Computed values

We ran DFT (r2SCAN) on wurtzite Al$_{0.83}$Sc$_{0.17}$N alloyed with In at 12.5% of the cation sites (fully relaxed, single Al$_{34}$Sc$_{8}$In$_{6}$N$_{48}$ SQS, single domain) (remark: not checked against measurements) and found that its C11 is 323 GPa, its C12 is 138 GPa, its C13 is 119 GPa, its C33 is 280 GPa and its C44 is 97 GPa.